DFT results

Calculations on Ti3Re (Fm-3m) with r2SCAN yield a calculated band gap Eg of 0.00 eV.